Computed values

## Al6Ge5 (R-3c), Co substituting for Al, 1 in 24
LDA results
remark: doubtful: it includes the strain energy of another functional's geometry
substitution energy: 1.11 eV

## Hg2Be3Se3Te2 (Cm)
HSE06 results
theoretical bandgap: 1.23 eV

## Pd2Ge3 (Pnma)
rVV10 results
remark: doubtful: it includes the strain energy of another functional's geometry
formation energy per atom: -0.23 eV/atom

## PbSn3S4 (Pm, #6)
LDA results
electron effective mass: 0.21 m₀

## Sc3Ir3Ge2Si (P31m, #157), neutral vacant Ge site, 27-atom host supercell
PBEsol results
electronic density of states near the Fermi level (within about 0.4 eV): 0.473 states/eV per atom

## Cd3HgS4 (Amm2, #38)
PET-OMat-S (machine-learned potential) results
mean atomic volume: 26.3 Å³/atom

## Nb2PtPd9 (P4/mmm, #123), neutral antisite Pt on the Nb sublattice, 24-atom host supercell
r2SCAN results
average outward breathing displacement of the defect's nearest neighbours: 0.019 angstrom
maximum host-atom displacement Δr_max: 0.129 angstrom

## Ni5Ge (110) surface (Cmme, #67), 4.0-Å-thick slab
HSE06 results
remark: doubtful: it includes the strain energy of another functional's geometry
surface energy σ: 1.37 J/m²